DFT results

Within RPBE//rev-vdW-DF2, the reaction TiCpCl3* + H* → TiCpCl2* + HCl* on N/Ti-terminated TiN(100) (remark: an adsorbed state has a lower form, perhaps behind a barrier; only an estimate, as no saddle converged; a reactant or product has no intact minimum) is found to have an activation barrier from the separately adsorbed reactants of 0.73 eV.
adsorbed SiH3CH3 on Si-terminated Mo3Si(110) carrying 17.7 pre-adsorbed F per nm² (periodic surface cell of 1.35 square nanometres) was studied in rev-vdW-DF2 (remark: the surface itself rearranges), where its C-H bond length within the adsorbate equals 1.10 Å, its C-Si bond length within the adsorbate equals 1.88 Å and its longest Si-H bond length within the adsorbate equals 1.50 Å.
Within HSE06 on r2SCAN geometries, Ga-site C at a perfect 60° dislocation with Ga core in gallium(III) arsenide (space group F-43m) (Burgers vector 1/2⟨110⟩, line along ⟨110⟩, glide plane (111), core structure: glide set, with a 5/7 ring and a single period, one defect per 16.0 Å of line) (remark: not checked against measurements) is found to have a most stable charge state (at the core, Fermi level at mid-gap) of 0.00 e, a most stable charge state (in the bulk, Fermi level at mid-gap) of 1 e, a transition level above the bulk valence band (0/-1, at the core) of 0.77 eV, a transition level above the bulk valence band (+1/0, in the bulk) of 1.20 eV and a transition level above the bulk valence band (0/-1, in the bulk) of 1.21 eV.
Within GGA-PBEsol, tungsten at an interstitial site (W_i) in c-boron nitride (electrically neutral) (remark: from a small supercell, whose images affect the defect strongly) is found to have a distance from W to N (the nearest N) of 2.04 Å, a stretching force constant between W and N (the nearest N) of 21.5 eV/Å², a distance from W to N (the 2nd to 3rd nearest N) of 2.04 Å, a stretching force constant between W and N (the 2nd to 3rd nearest N) of 19.4 eV/Å², a distance from W to N (the 4th to 6th nearest N) of 2.07 Å and a stretching force constant between W and N (the 4th to 6th nearest N) of 19.3 eV/Å².
Platinum replacing silicon (Pt_Si) in 3C-carborundum (spin-3/2 defect in the -1 charge state, nearly tetrahedral (Td) symmetry, 3C host) was studied in r2SCAN on HSE06 geometries, where its net spin on all the C atoms equals 1.57 electrons, its net spin on all the Pt atoms equals 0.80 electrons and its net spin on all the Si atoms equals 0.63 electrons.
Within r²SCAN, a silicon–nitrogen defect pair (Si_Y–N_O) in cubic yttrium(III) oxide (space group Ia-3) (charge +2, C1 symmetry, local vibrational mode: the 5th highest of 5, mainly a stretch of O-N) (remark: may lie within the host's longitudinal optical band) is found to have a share of the mode's kinetic energy (on an O 1.60 Å from the defect's N) of 0.52, a share of the mode's kinetic energy (on the defect's N) of 0.40, a share of the mode's kinetic energy (on the defect's Si) of 0.02 and an angle of the motion from a ⟨100⟩ direction (for the defect's N) of 15 degrees.
Within ωB97X-D3(BJ), the gas-phase protonolysis TS for WCl4F2 + HF → WCl3F3 + HCl (on the S = 0 spin surface) is found to have a H-Cl distance (forming bond) of 1.46 Å and a H-Cl Mayer bond order (forming bond) of 0.60.
Titanium replacing aluminum (Ti_Al) in aluminium arsenide (most stable geometry for each charge state) was studied in DD-r2SCAN (remark: not checked against measurements), where its relaxation volume (charge 0) equals 5.9 Å³, its slope of the formation energy with tensile biaxial strain in the (001) plane (charge 0, minimum over orientations) equals -40 meV/%, its slope of the formation energy with tensile biaxial strain in the (001) plane (charge 0, maximum over orientations) equals -11 meV/%, its slope of the formation energy with tensile strain under uniaxial stress along [110] (charge 0, minimum over orientations) equals -20 meV/% and its slope of the formation energy with tensile strain under uniaxial stress along [110] (charge 0, maximum over orientations) equals -5 meV/%.